1. HgGeS (space group Pmmn): PET-OMAD-S+D3(BJ) (machine-learned potential) V/N 20.5 Å3/atom
2. InGaPSb (space group P2221): LDA V/N 26.1 Å3/atom